PW6B95-D3(BJ)//ωB97X-D3(BJ) gives the gas-phase protolysis InF3 + CH3CH(CH3)OH → In(CH3CH(CH3)O)F2 + HF a reaction enthalpy at 298 K of 9.3 kJ/mol.
r2SCAN-D4//ωB97X-D3(BJ) gives the homogeneous gas reaction in which GeCl3CH3 and Al(CH3)3 swap ligands to yield GeCl2(CH3)2 and Al(CH3)2Cl (remark: not checked against measurements) a reaction enthalpy at 298 K of -102.8 kJ/mol.
PW6B95-D3(BJ)//ωB97X-D3(BJ) predicts that the gas-phase silylation WOF4 + SiHCl3 → WO(SiCl3)F3 + HF (remark: not checked against measurements) has a reaction enthalpy at 298 K of 126.0 kJ/mol.
PW6B95-D3(BJ)//ωB97X-D3(BJ) gives the gas-phase protolysis NiCp2 + CH3CH2OH → Ni(CH3CH2O)Cp + CpH (remark: the same calculation in ωB97M-V missed its lab check on transition metals' reaction enthalpies) a reaction enthalpy at 298 K of 97.0 kJ/mol.
PW6B95-D3(BJ)//ωB97X-D3(BJ) gives the homogeneous gas reaction in which RhHCl2 and SiH4 swap ligands to yield RhH2Cl and SiH3Cl (remark: not checked against measurements) a reaction enthalpy at 298 K of -53.1 kJ/mol.
CCSD(T)//ωB97X-D3(BJ) predicts that the gas-phase protolysis Al(CH3)2(NH2) + NH3 → Al(CH3)(NH2)2 + CH4 has a reaction enthalpy at 298 K of -91.7 kJ/mol.
CCSD(T)//ωB97X-D3(BJ) gives the abstraction reaction B(CH3)3 + OH → B(CH2)(CH3)2 + H2O in the gas phase a reaction enthalpy at 298 K of -94.3 kJ/mol.
PBE0-D3(BJ)//ωB97X-D3(BJ) predicts that the gas-phase reaction MoH2Cp2 + Si(OCH3)(OSiH3)3 → MoH2(CH3O)Cp + Si(OSiH3)3(cyclo[CHCHCHCHCH]) (second reactant: a molecular model of a methoxy group; surface modeled: silica) (remark: not checked against measurements) has a reaction enthalpy at 298 K of 226.1 kJ/mol.
r2SCAN-D4//ωB97X-D3(BJ) gives the gas-phase reaction HfF4 + PH3 → Hf(PH2)F3 + HF (remark: the same calculation in ωB97M-V missed its lab check on transition metals' reaction enthalpies) a reaction enthalpy at 298 K of 167.7 kJ/mol.
CCSD(T)//ωB97X-D3(BJ) gives the formation of RhHBrCl3 from RhCl3 and HBr by gas-phase oxidative addition (remark: the same calculation in ωB97M-V missed its lab check on transition metals' reaction enthalpies; a ground state's spin is unsure; a species has a lower, rearranged form) a reaction enthalpy at 298 K of 24.2 kJ/mol.
CCSD(T)//ωB97X-D3(BJ) gives the gas-phase reaction SiF2(NH2)2 + NH3 → SiF(NH2)3 + HF a reaction enthalpy at 298 K of 90.8 kJ/mol.
PBE0-D3(BJ)//ωB97X-D3(BJ) predicts that the (MeCp)Rh(chd) + N2H4 gas-phase protolysis to Rh(NH2NH)(chd) + MeCpH (MeCpH: 1-methylcyclopentadiene, chd: 1,3-cyclohexadiene) (remark: the same calculation in ωB97M-V missed its lab check on transition metals' reaction enthalpies) has a reaction enthalpy at 298 K of 145.9 kJ/mol.